Simulation summary

- rhombohedral LN (LiNbO₃) in R3c, no. 161, (01-12) slab, LiNbO₃-type, 18.7 Å thick slab, relaxed (1×1) surface cell, cleaved between atomic layers 0.98 Å apart, one face Li-terminated and the other O-terminated: DFT (r2SCAN) (remark: may depend on the slab's thickness; on a k-mesh that may miss the band edges) computed band gap Eg of the slab (surface states included) 2.87 eV
- clean α-Al₂O₃(0001), N atom (bonded to 2 C and Zr, and to Al of the surface; one of 2 alike) of intact adsorbed ZrCp(NMe2)3, at a coverage of 0.73/nm²: PBEsol ΔSCF on r²SCAN+rVV10 geometries (remark: its lab check passed, but had no case like this; partly dissociated, with a bond stretched by over 18%; at best metastable, as a reacted form is lower) N 1s XPS binding energy referred to the vacuum level of the surface before adsorption and calibrated to a single measured peak 403.45 eV
- bare molybdenum(110), reaction [C4H9S]* + SiH2(NEt2)2 → NEt2* + [C4H9S]SiH2(NEt2) (SiH2(NEt2)2 = bis(diethylamino)silane) at a full inhibitor layer of butanethiol (bound by BuSH → C4H9S* + ½ H2; 5.9 per nm²), less one molecule per cell,, A = 1.54 nm² per cell: optB88-vdW//r²SCAN+rVV10 (remark: not checked against measurements; from a constrained structure, not a true saddle) saddle-point energy relative to the isolated reactants 4.28 eV, surface reaction barrier starting from the adsorbed state 5.06 eV
- amorphous oxide of In and Zn in the atomic ratio 1:3, In atom (bonded to 5 O; 3.26 Å from the defect) at interstitial H (charge +1; as a hydroxyl; nearest metals Zn at 2.4 Å, Zn at 2.4 Å, Zn at 2.5 Å, Zn at 2.9 Å and Zn at 2.9 Å): LAK on r²SCAN geometries (remark: such values missed their lab check, which had only other elements; a learned potential made the glass) ¹¹⁵In quadrupolar coupling constant C_Q 240 MHz
- HCHO* → CH₂* + O* on Al/Sc-terminated Al₃Sc(111): RPBE//rev-vdW-DF2 (remark: not checked against measurements) reaction energy at infinite separation of the adsorbed species -1.83 eV
- substitutional Pt on the Ta site in amorphous TaN, mean value over the sites sampled: DFT (r2SCAN) (remark: not checked against measurements; a learned potential made the glass; some hops don't start from their lowest state; some hops end in hardly any well; sites were chosen for an easy hop of the host's atom) migration barrier into a neighboring Ta vacancy 0.73 eV
- gas-phase dissociative ionization e⁻ + SnH2(NMe3) → SnH(NMe3)⁺ + H + 2 e⁻: CCSD(T)//ωB97X-D3(BJ) (remark: not checked against measurements) thermochemical threshold at 0 K 8.61 eV
- SiC in P63mc, 4H polytype, in shear on (10-10) along [0001], other stresses relaxed: DFT (r2SCAN) Si-C bond length (most elongated bond of this type) under a shear strain of 0% 1.885 angstrom, Si-C bond length (most elongated bond of this type) under a shear strain of 1.4% 1.891 angstrom, Si-C bond length (most elongated bond of this type) under a shear strain of 3.5% 1.899 angstrom, Si-C bond length (most elongated bond of this type) under a shear strain of 7% 1.917 angstrom, Si-C bond length (most elongated bond of this type) under a shear strain of 10.5% 1.938 angstrom, Si-C bond length (most elongated bond of this type) under a shear strain of 14% 1.963 angstrom